Calculations on the (110) surface of V4W3Mn (P4/mmm) (10.6 Å film) with DFT-r2SCAN yield a density of states within about 0.2 eV of the Fermi level of 0.790 states/eV per atom.
With rVV10, we obtain for a two-dimensional crystal of NiTe (R3m) (2 layers) a density of states within about 0.2 eV of the Fermi level of 0.845 states/eV per atom.
Calculations on a thin film exposing the (100) face of HfGeTe (about 10 Å thick, with Pb for the outermost Ge) with DFT (LDA) yield a density of states within about 0.2 eV of the Fermi level of 0.356 states/eV per atom.
Calculations on MnP-type VS(010) (4.7 Å film) with DFT-r2SCAN yield a density of states within about 0.2 eV of the Fermi level of 0.150 states/eV per atom, a spin polarisation near the Fermi level of -14.56 % and a largest spin moment on one atom of 1.714 μB.
With MS-PBEl, we obtain for CdBiSb(11-20) (P3m1) (12.8 Å film) a density of states within about 0.2 eV of the Fermi level of 0.463 states/eV per atom.
Calculations on Co₂Ni(110) (I4/mmm) (6.9 Å film) with DFT-PBEsol yield a density of states within about 0.2 eV of the Fermi level of 1.253 states/eV per atom, a spin polarisation near the Fermi level of -74.09 % and a largest spin moment on one atom of 1.882 μB.
Calculations on Zr₈Bi(001) (I4/mmm) (4.2 Å film) with r²SCAN+SOC (remark: doubtful) yield a density of states within about 0.2 eV of the Fermi level of 0.898 states/eV per atom.
With DFT-r2SCAN, we obtain for TaAlB (Cmcm) a density of states within about 0.2 eV of the Fermi level of 0.313 states/eV per atom.
Calculations on the (0001) surface of Pd3S2 (R32) (10.3 Å film) with optB88-vdW yield a density of states within about 0.2 eV of the Fermi level of 0.546 states/eV per atom.
Calculations on Mn₃Ge₂(10-11) (R-3m) (12.6 Å film) with DFT-r2SCAN yield a density of states within about 0.2 eV of the Fermi level of 0.536 states/eV per atom, a spin polarisation near the Fermi level of -14.52 % and a largest spin moment on one atom of 3.998 μB.
Calculations on Ti₅MnRh₄ (P4/mmm) with DFT-PBEsol yield a density of states within about 0.2 eV of the Fermi level of 0.749 states/eV per atom.
With BEEF-vdW, we obtain for CaAuZn₂(001) (Cmcm) (10.2 Å film) (remark: doubtful) a density of states within about 0.2 eV of the Fermi level of 0.509 states/eV per atom.
Calculations on ZrSnTe₄ (P2/m) with DFT (LDA) (remark: doubtful) yield a density of states within about 0.2 eV of the Fermi level of 0.494 states/eV per atom.
Calculations on Ru2PtAl3 (P4/mmm) with r²SCAN+SOC yield a density of states within about 0.2 eV of the Fermi level of 0.420 states/eV per atom.
With DFT-r2SCAN, we obtain for the (100) surface of Hf4NbC5 (I4/m) (10.8 Å film) a density of states within about 0.2 eV of the Fermi level of 0.170 states/eV per atom.
Calculations on the (110) surface of TiPdNiSn (F-43m) (8.8 Å film) with DFT-r2SCAN yield a density of states within about 0.2 eV of the Fermi level of 0.814 states/eV per atom.